First-principles data

rhombohedral indium gallium zinc oxide (R3m, No. 160), Ca_Ga, ordered cell, defect charge -1, defect density 1e20 cm⁻³, scattering by free carriers not included by r2SCAN + T-matrix and Boltzmann transport (remark: this method missed its lab check on dopants that give free carriers; the defect's scattering is probably a little low; the real, disordered material conducts heat much less well) => mean phonon-defect scattering rate τ⁻¹ at 0.5 THz from the force-constant perturbation VK alone 0.0085 ns⁻¹, mean phonon-defect scattering rate τ⁻¹ at 1 THz from the force-constant perturbation VK alone 0.14 ns⁻¹, mean phonon-defect scattering rate τ⁻¹ at 1.5 THz from the force-constant perturbation VK alone 0.83 ns⁻¹, mean phonon-defect scattering rate τ⁻¹ at 2 THz from the force-constant perturbation VK alone 6.7 ns⁻¹, mean phonon-defect scattering rate τ⁻¹ at 3 THz from the force-constant perturbation VK alone 50 ns⁻¹, mean phonon-defect scattering rate τ⁻¹ at 4 THz from the force-constant perturbation VK alone 51 ns⁻¹
zinc blende boron phosphide (F-43m, No. 216), C_P, -1 charge state, 1 × 10²⁰ defects per cm³, excluding phonon scattering by free carriers by HSE06 (partly with r2SCAN force constants) + T-matrix and Boltzmann transport (remark: the same calculation in r2SCAN missed its lab check on dopants that give free carriers; from a small supercell, whose images affect the defect strongly) => mean phonon-defect scattering rate τ⁻¹ at 1.5 THz from the force-constant perturbation VK alone 0.00087 ns⁻¹, mean phonon-defect scattering rate τ⁻¹ at 2 THz from the force-constant perturbation VK alone 0.0037 ns⁻¹, mean phonon-defect scattering rate τ⁻¹ at 3 THz from the force-constant perturbation VK alone 0.032 ns⁻¹, mean phonon-defect scattering rate τ⁻¹ at 4 THz from the force-constant perturbation VK alone 0.16 ns⁻¹, mean phonon-defect scattering rate τ⁻¹ at 6 THz from the force-constant perturbation VK alone 1.6 ns⁻¹, mean phonon-defect scattering rate τ⁻¹ at 8 THz from the force-constant perturbation VK alone 7.6 ns⁻¹
BN (F-43m), Zn on B's site, charge +1, 2 unpaired electrons, no free-carrier scattering, 1e20 defects/cm³ by PBEsol (partly with r2SCAN force constants) + T-matrix and Boltzmann transport (remark: the same calculation in r2SCAN missed its lab check on dopants that give free carriers; the defect's scattering is probably a little low; leaves out scattering by the defect's spin or reorientation; rough, as its spin state depends on the k-points) => mean phonon-defect scattering rate τ⁻¹ at 3 THz from the force-constant perturbation VK alone 0.43 ns⁻¹, mean phonon-defect scattering rate τ⁻¹ at 4 THz from the force-constant perturbation VK alone 1.5 ns⁻¹, mean phonon-defect scattering rate τ⁻¹ at 6 THz from the force-constant perturbation VK alone 9.4 ns⁻¹, mean phonon-defect scattering rate τ⁻¹ at 8 THz from the force-constant perturbation VK alone 39 ns⁻¹, mean phonon-defect scattering rate τ⁻¹ at 12 THz from the force-constant perturbation VK alone 210 ns⁻¹, mean phonon-defect scattering rate τ⁻¹ at 16 THz from the force-constant perturbation VK alone 130 ns⁻¹
aluminum nitride, Cl_N, neutral, Cl relaxed off-center, defect concentration 1 × 10²⁰ cm⁻³ by r2SCAN + T-matrix and Boltzmann transport (remark: this method missed its lab check; the change in the bonds probably reaches beyond the atoms calculated) => mean phonon-defect scattering rate τ⁻¹ at 2 THz from the force-constant perturbation VK alone 7.8 ns⁻¹, mean phonon-defect scattering rate τ⁻¹ at 3 THz from the force-constant perturbation VK alone 150 ns⁻¹, mean phonon-defect scattering rate τ⁻¹ at 4 THz from the force-constant perturbation VK alone 360 ns⁻¹, mean phonon-defect scattering rate τ⁻¹ at 6 THz from the force-constant perturbation VK alone 100 ns⁻¹, mean phonon-defect scattering rate τ⁻¹ at 8 THz from the force-constant perturbation VK alone 160 ns⁻¹, mean phonon-defect scattering rate τ⁻¹ at 12 THz from the force-constant perturbation VK alone 200 ns⁻¹